Calculations on CsH (P63/mmc) with DFT-HSE06 yield a theoretical bandgap energy of 3.1 eV. In experiments on CsH (Fm-3m), the band gap is 4.4 eV (at zero pressure). With DFT-HSE06, we obtain for the (100) surface of Hf4ZrC2N3 (C2/m) (18.6 Å film) a theoretical bandgap energy of 0.0 eV. With HSE12s, we obtain for the (11-20) face of hexagonal Hf₄GaSnN₂ (P-6m2, No. 187) (6.4 Å thick film) a theoretical bandgap energy of 0.0 eV. Calculations on a (001) slab of NdTeCl (ca. 8 Å thick, outermost tellurium exchanged for sulfur) with DFT-HSE06 yield a theoretical bandgap energy of 1.8 eV. With DFT (LDA), we obtain for the (11-20) face of rhombohedral In₂Ga₂BAs₅ (R3m, No. 160) (4.0 Å thick film) a theoretical bandgap energy of 1.5 eV. With HISS, we obtain for the (110) face of magnesium metasilicate post-perovskite (10.3 Å thick film) a theoretical bandgap energy of 6.2 eV. In the lab, bulk MgSiO3 (enstatite, Pbca) shows a band gap of 8.8 eV (300 K, normal-incidence specular reflectance). With HISS, we obtain for a (11-20) film of NiSnBi (about 8 Å thick (on the ordered crystal's own axes), with In for the outermost Sn) a theoretical bandgap energy of 0.0 eV. With HISS, we obtain for the (001) face of monoclinic NbPt₂Pd₆ (C2/m, No. 12) (5.9 Å thick film) a theoretical bandgap energy of 0.0 eV.